First-principles data

CrNbVN3 [P-62c] was studied in LAK (remark: doubtful: it includes the strain energy of another functional's geometry), where its relative energy vs. P-6 ordering equals -9.841 meV per atom.
Within WC, Zr6BSnSi [P-62c, #190] (remark: doubtful: it includes the strain energy of another functional's geometry) is found to have a relative energy vs. P-6 ordering of 20.68 meV per atom.
TaNbTiN3 [P-62c, #190] was studied in rSCAN (remark: doubtful: it includes the strain energy of another functional's geometry), where its relative energy vs. P-6 ordering equals -10.44 meV per atom.
CaMgCuS3 [P-62m, #189] was studied in GGA-PBE, where its relative energy vs. P-6 ordering equals 6.927 meV per atom.